## ordered Mg<sub>0.2</sub>Zn<sub>0.8</sub>S [No. 160], under an applied pressure of 16 GPa
DFT (LDA) results
electron effective mass: 0.41 m_e

## Cd<sub>3</sub>S<sub>2</sub>Se [No. 156]
DFT-PBEsol results
electron effective mass: 0.09 m_e

## SnGeO<sub>3</sub> [No. 8]
DFT-PBE results
remark: doubtful
electron effective mass: 0.41 m_e

## zinc sulphate [No. 216], under an applied pressure of 1.5 GPa
DFT-PBEsol results
electron effective mass: 0.51 m_e

## Ga2SeS [Pmn21]
DFT-PBE results
electron effective mass: 0.36 m_e

## BaCd<sub>2</sub>P<sub>2</sub> [No. 164]
DFT (LDA) results
electron effective mass: 0.14 m_e

## YGaN2 [P-3m1]
PW91 results
electron effective mass: 0.25 m_e

## ordered Mg<sub>0.4</sub>Zn<sub>0.6</sub>O [No. 44], under biaxial strain of -1% in the (001) plane
DFT-r2SCAN results
electron effective mass: 0.28 m_e

## ordered AlAs<sub>0.5</sub>Sb<sub>0.5</sub> [No. 216], -1.5% biaxial strain in (001), no Poisson relaxation
DFT-PBEsol results
electron effective mass: 0.11 m_e

## Zn2SnGeO6 [C2/m], +2% uniaxial strain along [001]
DFT-r2SCAN results
electron effective mass: 0.25 m_e

## Sc4GaN5 [R-3m]
DFT (LDA) results
remark: doubtful: the gap is so narrow that the bands may be inverted
electron effective mass: 0.30 m_e

## ordered Sc<sub>0.5</sub>Ga<sub>0.5</sub>BN<sub>2</sub> [No. 111], uniaxially strained by +1.6% along [110]
SCAN results
electron effective mass: 0.98 m_e

## LaYAl<sub>2</sub>O<sub>6</sub> [No. 164], constrained to the LaScAl<sub>2</sub>O<sub>6</sub> lattice
DFT-PBE results
electron effective mass: 0.41 m_e

## ordered MoS<sub>0.25</sub>Se<sub>1.75</sub> [No. 156], under biaxial strain of -0.5% in the (0001) plane
DFT (LDA) results
electron effective mass: 0.56 m_e

## Bi<sub>2</sub>SeTe<sub>2</sub>, free-standing 2D crystal
DFT-PBE results
electron effective mass: 0.10 m_e

## ordered W<sub>0.5</sub>Mo<sub>0.5</sub>S<sub>0.25</sub>Se<sub>1.75</sub> [No. 156], -2.4% biaxial strain in (0001), no Poisson relaxation
PBE+D3(BJ) results
electron effective mass: 0.51 m_e